ZrVO4 [P2/c] was studied in DFT-r2SCAN, where its total integrated infrared absorption intensity per unit volume equals 138.14 km/mol per Å³.